We ran r2SCAN+rVV10 on the removal of one surface atom as SiCl2(g) on Si(100)-(2×1), with one OH and one H on each dimer, and every OH on the same side of the row, after replacing 1.7 OH per nm² by Cl (1.18 nm² cell) (remark: not checked against measurements; an upper bound) and found that its removal energy at the easiest site found, with any ligands taken from the surface is 6.06 eV.
When the removal of one surface atom as AlCl(g) on initially clean Al(110) after adsorption of 17.8 Cl atoms per nm² (0.90 nm² supercell) is calculated with rev-vdW-DF2//r2SCAN+rVV10 (remark: not checked against measurements; a rebuilt layer, which a real surface needn't reach; an upper bound), the removal energy at the easiest site found, with any ligands taken from the surface is 2.30 eV.
When the removal of one surface atom as TiO2(g) on initially bare TiN(100), after replacing 8.4 N per nm² by O (0.71 nm² cell) is calculated with rev-vdW-DF2//r2SCAN+rVV10 (remark: not checked against measurements; an upper bound; r2SCAN+rVV10's magnetism here may be an artefact), the removal energy at the easiest site found, with any ligands taken from the surface is 9.66 eV.
We ran HSE06//r2SCAN+rVV10 on the removal of one surface atom as GaF3(g) on initially clean amorphous InGaZnO4 with 1.7 O atoms per nm² each replaced by 2 F (1.16 nm² supercell) (remark: not checked against measurements; an upper bound; one patch of a glass that a learned potential made) and found that its removal energy at the easiest site found, with any ligands taken from the surface is 4.25 eV.